Calculated properties

Bis(ethylcyclopentadienyl)ruthenium adsorbed on a full inhibitor layer of phenol (bound by phenol → C6H5O* + ½ H2; 2.5 per nm²) on clean Ru(0001) (1.57 nm² cell, gas at 10 Pa) was studied in transition-state theory on optB88-vdW//r²SCAN+rVV10 (remark: not checked against measurements; with estimated vibrations), where its log10 of the equilibrium fractional coverage by the intact molecule, ignoring reactions (250 °C) equals -4.5.